Calculations on CoNiIn2 [P3m1] (on the lattice of AgNiIn2) with rSCAN yield a calculated band gap of 0.00 eV.
Calculations on Li2TeCl6 [P-31m, #162] (+4.5% [1-100] uniaxial strain, lateral dimensions fixed) with DSH yield a calculated band gap of 4.52 eV.
With PBEsol, we obtain for WInO4 [P-3m1, #164] a calculated band gap of 3.53 eV.
Calculations on In4NPAs2 [P3m1] with HSE06 yield a calculated band gap of 0.00 eV.